Computed values

AsO₅Sb in P2₁2₁2₁, No. 19, W substitutional on Sb, growth conditions giving the lowest defect formation energy by r2SCAN with HSE06 band edges (remark: further charges may be stable) -> defect formation energy with E_F halfway between the VBM and CBM -0.59 eV
In₃Ir₂La₃ in C2/m, No. 12 by r²SCAN -> EFG tensor eigenvalue V_zz for Ir 48.7 ×10²¹ V/m², iridium electric field gradient (EFG) asymmetry parameter 0.38, Ir quadrupolar coupling constant C_Q (absolute value) 961 MHz, frequency of the uppermost Ir NQR line 492 MHz
HfMnTa in Imma, No. 74 by r²SCAN -> Weiss temperature 281 K
FeIr in I4₁/amd, No. 141 by r²SCAN -> iron electric field gradient (EFG) asymmetry parameter 0.46, EFG tensor eigenvalue V_zz for Ir -6.57 ×10²¹ V/m², iridium electric field gradient (EFG) asymmetry parameter 0.55, Ir quadrupolar coupling constant C_Q (absolute value) 130 MHz, frequency of the uppermost Ir NQR line 68.1 MHz
germanium(IV) nitride in I4̄3d, No. 220, 300 K by r²SCAN -> percentage contribution of four-phonon processes to the scattering of heat-carrying phonons 3, percentage of κ_lat carried by phonon coherences 1
Y2RuAuGa4 in Amm2, 197Au Mössbauer spectrum by r²SCAN -> Au quadrupole splitting 2.11 mm/s, EFG tensor eigenvalue V_zz for Au 19.6 ×10²¹ V/m², gold electric field gradient (EFG) asymmetry parameter 0.30
Cr2CoC in Pnma by r2SCAN+SOC -> orbital contribution to the Cr magnetic moment with spins oriented along the a axis -0.002 Bohr magnetons, orbital magnetic moment of chromium with spins along c -0.002 Bohr magnetons
Y2IrTe in R3m, 193Ir Mössbauer spectrum by r2SCAN+rVV10 -> Ir quadrupole splitting 0.66 mm/s, EFG tensor eigenvalue V_zz for Ir 4.25 ×10²¹ V/m², iridium electric field gradient (EFG) asymmetry parameter 0.00
Ge₂IrLa₃Sn₃ in P6̄2m, No. 189 by r²SCAN -> Ir quadrupolar coupling constant C_Q (absolute value) 117 MHz, frequency of the uppermost Ir NQR line 58.3 MHz
Au₃BaPdPt in P6̄m2, No. 187 by r²SCAN -> EFG tensor eigenvalue V_zz for Pt -17.3 ×10²¹ V/m², platinum electric field gradient (EFG) asymmetry parameter 0.00, EFG tensor eigenvalue V_zz for Au 28.5 ×10²¹ V/m², gold electric field gradient (EFG) asymmetry parameter 0.53
GaAl3N4 in Pmn21 by r²SCAN -> polaron mass for holes 2.2 m0
AuCuZr₄ in P4/mmm, No. 123 by r²SCAN -> Au quadrupolar coupling constant C_Q (absolute value) 244 MHz, frequency of the uppermost Au NQR line 122 MHz
Fe₂Pt₂Rh₇ in P1̄, No. 2 by r²SCAN -> EFG tensor eigenvalue V_zz for Pt 1.54 ×10²¹ V/m², platinum electric field gradient (EFG) asymmetry parameter 0.46
C₁₂H₁₀Br₂O₃ in P1̄, No. 2 by r2SCAN+rVV10 shifted to the HSE06 gap -> direct-transition absorption onset at α = 10 × 10⁴ cm⁻¹ 4.86 eV
Sn2O(CN2) in Pccn, Mn on Sn's site by r2SCAN with HSE06 band edges -> transition level ε(0/+) measured from the VBM 0.22 eV, transition level ε(0/+) measured down from the CBM 1.77 eV
IrO₄Pd in P2/m, No. 10 by r²SCAN -> EFG tensor eigenvalue V_zz for Ir 17.4 ×10²¹ V/m², iridium electric field gradient (EFG) asymmetry parameter 0.32, Ir quadrupolar coupling constant C_Q (absolute value) 343 MHz, frequency of the uppermost Ir NQR line 174 MHz
AuBa₂Bi₄Pt₃ in P4̄m2, No. 115 by r2SCAN+rVV10 -> EFG tensor eigenvalue V_zz for Au -4.51 ×10²¹ V/m², gold electric field gradient (EFG) asymmetry parameter 0.00
orthorhombic W₂C(010)/CsCl-type PrCd(111) by r2SCAN+rVV10 -> work of separation (WoS) 3.42 J/m2, d_min (film–substrate) 2.55 angstrom, ΔΦ (W₂C relative to PrCd) 1.87 eV
FeO₆RaTe in P312, No. 149 by r2SCAN+U shifted to the HSE06 gap -> direct-transition absorption onset at α = 10 × 10⁴ cm⁻¹ 1.82 eV, direct-transition absorption coefficient α(589 nm) 8.4 per μm
mixed-valence perovskite AuBr₃Cs, after r2SCAN+rVV10 structural relaxation by G0W0 and the Wannier-Mott model, for the lowest exciton, which may be dark or indirect (remark: estimated for the indirect exciton, with the direct one at 0.93 eV, and with the binding by the Wannier–Mott model) -> calculated optical band gap energy 0.88 eV [experiment: band gap = 1.6 eV]
GeHgTe₄Tl₂ in I4̄2m, No. 121 by r2SCAN+rVV10 -> Tl RMS displacement per axis at 298 K 0.204 angstrom, Hg RMS displacement per axis at 298 K 0.186 angstrom, Ge RMS displacement per axis at 298 K 0.125 angstrom, Te RMS displacement per axis at 298 K 0.136 angstrom
Ni₆PtRh in P4/mmm, No. 123 by r2SCAN+SOC -> orbital magnetic moment of rhodium with spins along c 0.067 Bohr magnetons, orbital magnetic moment of platinum with spins along c 0.126 Bohr magnetons, orbital contribution to the Rh magnetic moment with spins oriented along the a axis 0.067 Bohr magnetons
N₂SY₄ in C2/m, No. 12 by r²SCAN -> resistivity–mean free path product along the worst axis 56.9 ×10⁻¹⁶ Ω m²
FeIrNiRh in Pmm2, No. 25, 193Ir Mössbauer spectrum by r²SCAN -> Ir quadrupole splitting 1.57 mm/s, EFG tensor eigenvalue V_zz for Ir 9.95 ×10²¹ V/m², iridium electric field gradient (EFG) asymmetry parameter 0.38